Computed values

## (001)-oriented Sc2V2O7 surface (space group P-1), ScO termination above O, from the bulk band edges
HSE06 results
ionisation energy: 5.90 eV